First-principles data

formula, space group, system, functional, surface energy γ [J/m²]
In4AsP3, I-42m, (101) surface, r²SCAN+rVV10, 1.0